Simulation summary

* rhombohedral ordered Sn0.875Si0.125 (R3m), +0.75% biaxial strain in the (11-20) plane: HSEsol computed band gap E_g 0.00 eV
* tetragonal ordered Ca0.25Sr0.75S (P4/mmm): r2SCAN meta-GGA computed band gap E_g 2.88 eV
* titanium dioxide(B) (C2/m), +1% uniaxial strain along [010]: HSE06 hybrid DFT computed band gap E_g 4.33 eV; vs expt.: TiO2 (TiO2 (B), C2/m): band gap 3.0 eV (n-type)
* In4PTe3 (Pm-3m): HSE06 hybrid DFT computed band gap E_g 0.00 eV